Calculated properties

r2SCAN+rVV10 run on monoclinic C15H12N2O2S (P21) finished: splitting of the top two valence bands = 0.00 eV
r2SCAN+rVV10 run on monoclinic Ru2OBr8 (C2/m) finished: splitting of the top two valence bands = 0.04 eV
r2SCAN+rVV10 run on triclinic C15H14BrNO3 (P-1) finished: splitting of the top two valence bands = 0.14 eV
r2SCAN+rVV10 run on trigonal Y2GeBr2 (P-3m1) finished: splitting of the top two valence bands = 0.00 eV
r2SCAN+rVV10 run on triclinic C18H12N2O6 (P-1) finished: splitting of the top two valence bands = 0.34 eV
r2SCAN run on monoclinic Ba2Pt3O8 (C2/m) finished: splitting of the top two valence bands = 0.49 eV
r2SCAN+rVV10 run on C18H13Cl2N3OS (P-1) finished: splitting of the top two valence bands = 0.18 eV
r2SCAN run on Li2NH (Pnma) finished: splitting of the top two valence bands = 0.00 eV
r2SCAN run on orthorhombic Sr2PdO3 (Immm) finished: splitting of the top two valence bands = 0.05 eV
r2SCAN run on Cs3HSe2O8 (C2/m) finished: splitting of the top two valence bands = 0.00 eV
r2SCAN run on rhombohedral Cs4La3YO8 (R-3m) finished: splitting of the top two valence bands = 0.00 eV
r2SCAN+rVV10 run on orthorhombic C8H4BrNO3 (Pna21) finished: splitting of the top two valence bands = 0.00 eV
r2SCAN+rVV10 run on tetragonal HgCdTe2 (P-4m2) finished: splitting of the top two valence bands = 0.00 eV
r2SCAN+rVV10 run on triclinic C32H16Cl2N8Sn (P-1) finished: splitting of the top two valence bands = 1.09 eV
r2SCAN+rVV10 run on monoclinic BaHgBr6 (P2/m) finished: splitting of the top two valence bands = 0.04 eV
r2SCAN run on BiSbO3 (C2/c) finished: splitting of the top two valence bands = 0.28 eV
r2SCAN run on Li2ZnSnSe4 (Pc) finished: splitting of the top two valence bands = 0.02 eV
r2SCAN run on Li4MgPoO6 (C2) finished: splitting of the top two valence bands = 0.03 eV
r2SCAN+rVV10 run on triclinic C10H8O2 (P-1) finished: splitting of the top two valence bands = 0.01 eV
r2SCAN run on triclinic Sm3AuO6 (P-1) finished: splitting of the top two valence bands = 0.17 eV
r2SCAN run on monoclinic AgHg2GaF8 (C2/m) finished: splitting of the top two valence bands = 0.69 eV
r2SCAN+rVV10 run on triclinic C10H9Cl2N3Zn (P-1) finished: splitting of the top two valence bands = 0.03 eV
r2SCAN run on tetragonal AuF (I41/amd) finished: splitting of the top two valence bands = 0.00 eV
r2SCAN+rVV10 run on monoclinic La6RhCl11 (C2/m) finished: splitting of the top two valence bands = 0.16 eV
r2SCAN run on triclinic KZn(HPO4)(H2PO4)·H2O (P-1) finished: splitting of the top two valence bands = 0.05 eV
r2SCAN+rVV10 run on triclinic C26H6F10N2 (P-1) finished: splitting of the top two valence bands = 0.07 eV
r2SCAN+rVV10 run on orthorhombic NH4Cl·NH3 (Pca21) finished: splitting of the top two valence bands = 0.00 eV
r2SCAN run on orthorhombic SrCaAl4O8 (Imm2) finished: splitting of the top two valence bands = 0.03 eV
r2SCAN run on tetragonal AlPS4 (I-4) finished: splitting of the top two valence bands = 0.34 eV
r2SCAN run on monoclinic Tl2Pb2O3 (C2/c) finished: splitting of the top two valence bands = 0.21 eV
r2SCAN+rVV10 run on rhombohedral CaBi2O4 (R-3m) finished: splitting of the top two valence bands = 0.00 eV
r2SCAN run on Na2Ca3PbO6 (C2/m) finished: splitting of the top two valence bands = 0.00 eV